Task: estimate the r²SCAN+rVV10 with HSE06 band edges result for a trigonal CaZn2P2 (0001)/rhombohedral Al2O3 (0001) stack.
Answer: valence offset (film less substrate) 2.93 eV and conduction offset (film less substrate) -3.77 eV

Task: estimate the r²SCAN+rVV10 with HSE06 band edges result for Fm-3m MgO(100) on Fm-3m KCl(100).
Answer: valence offset (film less substrate) 0.967 eV and conduction offset (film less substrate) 1.07 eV

Q: What does r²SCAN+rVV10 with HSE06 band edges give for a cubic perovskite RbCaF3 (100)/cubic CsH (100) stack?
A: The valence offset (film less substrate) is -4.40 eV and the conduction offset (film less substrate) is 1.09 eV.

Q: What does r²SCAN+rVV10 with HSE06 band edges give for R-3m Ge4As2Te7(0001) on F-43m GaAs(111)A, fit 2?
A: The valence offset (film less substrate) is -0.00526 eV and the conduction offset (film less substrate) is -1.15 eV.

Q: What does r²SCAN+rVV10 with HSE06 band edges give for a tetragonal CdZnTe2 (100) [zincblende (110)]/rhombohedral SrCN2 (01-12) stack?
A: The valence offset (film less substrate) is 0.819 eV and the conduction offset (film less substrate) is -2.06 eV.

Q: What does r²SCAN+rVV10 with HSE06 band edges give for a monoclinic Cu2SnS3 (010)/tetragonal CuInS2 (110) stack?
A: The valence offset (film less substrate) is 0.522 eV and the conduction offset (film less substrate) is -0.0635 eV.

Task: estimate the r²SCAN+rVV10 with HSE06 band edges result for I4/mmm CaO2(001) on P-421m BaSe3(001).
Answer: valence offset (film less substrate) 0.116 eV and conduction offset (film less substrate) 3.37 eV

Q: What does r²SCAN+rVV10 with HSE06 band edges give for a rhombohedral KDyS2 (0001)/orthorhombic Ag3PSe4 (010) stack (remark: 4f levels left out)?
A: The valence offset (film less substrate) is 1.17 eV and the conduction offset (film less substrate) is 3.00 eV.

Q: What does r²SCAN+rVV10 with HSE06 band edges give for a cubic La2Hf2O7 (110)/cubic SrTiO3 (110) stack?
A: The valence offset (film less substrate) is -0.160 eV and the conduction offset (film less substrate) is 2.41 eV.

Task: estimate the r²SCAN+rVV10 with HSE06 band edges result for R-3m GeSb2Te4(0001) on R-3m RbPrSe2(0001) (remark: 4f levels left out).
Answer: valence offset (film less substrate) -0.160 eV and conduction offset (film less substrate) -2.45 eV

Q: What does r²SCAN+rVV10 with HSE06 band edges give for a hexagonal AgCoO2 (0001)/hexagonal MoSe2 (0001) stack?
A: The valence offset (film less substrate) is -0.176 eV and the conduction offset (film less substrate) is 1.22 eV.

Task: estimate the r²SCAN+rVV10 with HSE06 band edges result for a rhombohedral InSe (0001)/t-HfO2 (101) stack.
Answer: valence offset (film less substrate) 2.43 eV and conduction offset (film less substrate) -2.75 eV

Task: estimate the r²SCAN+rVV10 with HSE06 band edges result for a 4H-CdBr2 (0001) [4H polytype]/α-CaF2 (111) stack.
Answer: valence offset (film less substrate) 1.56 eV and conduction offset (film less substrate) -4.04 eV

Task: estimate the r²SCAN+rVV10 with HSE06 band edges result for a tetragonal InGaP2 (001) [zincblende (100)]/layered perovskite Ca3Ti2O7 (100) stack.
Answer: valence offset (film less substrate) 2.80 eV and conduction offset (film less substrate) 0.553 eV

Task: estimate the r²SCAN+rVV10 with HSE06 band edges result for a rhombohedral MoS2 (0001)/hexagonal MoSe2 (0001) stack.
Answer: valence offset (film less substrate) -0.399 eV and conduction offset (film less substrate) -0.389 eV

Q: What does r²SCAN+rVV10 with HSE06 band edges give for I-42m Cu2HgSiTe4(110) on P3221 SiO2(10-11), fit 2?
A: The valence offset (film less substrate) is 6.16 eV and the conduction offset (film less substrate) is -1.01 eV.

Q: What does r²SCAN+rVV10 with HSE06 band edges give for a corundum-type Mg4Nb2O9 (0001)/rhombohedral Ga2O3 (0001) stack?
A: The valence offset (film less substrate) is -0.636 eV and the conduction offset (film less substrate) is -0.0248 eV.

Q: What does r²SCAN+rVV10 with HSE06 band edges give for a monoclinic BaBiO3 (10-1)/cubic BaSnO3 (110) stack?
A: The valence offset (film less substrate) is 2.03 eV and the conduction offset (film less substrate) is 0.0323 eV.

Task: estimate the r²SCAN+rVV10 with HSE06 band edges result for a cubic La2O3 (110)/tetragonal Si3Ge (112) [diamond structure (110)] stack.
Answer: valence offset (film less substrate) -3.42 eV and conduction offset (film less substrate) 0.666 eV

Task: estimate the r²SCAN+rVV10 with HSE06 band edges result for a tetragonal LaOCl (001)/cubic Ge (110) stack, fit 2.
Answer: valence offset (film less substrate) -3.26 eV and conduction offset (film less substrate) 1.67 eV

Task: estimate the r²SCAN+rVV10 with HSE06 band edges result for an orthorhombic perovskite CaMnO3 (010)/cubic LiCl (100) stack.
Answer: valence offset (film less substrate) -0.291 eV and conduction offset (film less substrate) -6.27 eV

Q: What does r²SCAN+rVV10 with HSE06 band edges give for a cubic BaSe (100)/cubic Mg2Ge (110) stack?
A: The valence offset (film less substrate) is -1.79 eV and the conduction offset (film less substrate) is 0.460 eV.

Task: estimate the r²SCAN+rVV10 with HSE06 band edges result for a rhombohedral ZnTiO3 (0001)/rhombohedral Sb2Te2Se (0001) stack.
Answer: valence offset (film less substrate) -1.36 eV and conduction offset (film less substrate) 3.19 eV

Task: estimate the r²SCAN+rVV10 with HSE06 band edges result for a cubic K2Se (110)/tetragonal CdZnTe2 (100) [zincblende (110)] stack.
Answer: valence offset (film less substrate) -1.07 eV and conduction offset (film less substrate) 0.365 eV

Task: estimate the r²SCAN+rVV10 with HSE06 band edges result for an orthorhombic YF3 (101)/rhombohedral RbErO2 (10-14) stack (remark: 4f levels left out).
Answer: valence offset (film less substrate) -4.25 eV and conduction offset (film less substrate) 0.977 eV

Task: estimate the r²SCAN+rVV10 with HSE06 band edges result for a hexagonal WS2 (0001)/trigonal SrZn2P2 (0001) stack.
Answer: valence offset (film less substrate) -0.601 eV and conduction offset (film less substrate) -0.542 eV

Task: estimate the r²SCAN+rVV10 with HSE06 band edges result for a trigonal BaMg2Sb2 (0001)/tetragonal ThOS (001) stack.
Answer: valence offset (film less substrate) 1.98 eV and conduction offset (film less substrate) 1.30 eV

Q: What does r²SCAN+rVV10 with HSE06 band edges give for a hexagonal Si3N4 (11-20)/monoclinic SrNb2O6 (101) stack?
A: The valence offset (film less substrate) is -0.953 eV and the conduction offset (film less substrate) is 0.327 eV.

Q: What does r²SCAN+rVV10 with HSE06 band edges give for Pmmn CrSBr(001) on P4mm BaTiO3(110)?
A: The valence offset (film less substrate) is 0.00482 eV and the conduction offset (film less substrate) is -1.55 eV.

Q: What does r²SCAN+rVV10 with HSE06 band edges give for a cubic TiCoSb (110)/cubic BeS (110) stack?
A: The valence offset (film less substrate) is 1.68 eV and the conduction offset (film less substrate) is -0.998 eV.

Q: What does r²SCAN+rVV10 with HSE06 band edges give for a ReO3-type ScF3 (110)/antifluorite K2Te (110) stack?
A: The valence offset (film less substrate) is -6.06 eV and the conduction offset (film less substrate) is -0.0480 eV.

Q: What does r²SCAN+rVV10 with HSE06 band edges give for an orthorhombic LaInO3 (001)/cuprite Cu2O (110) stack?
A: The valence offset (film less substrate) is -2.20 eV and the conduction offset (film less substrate) is 0.201 eV.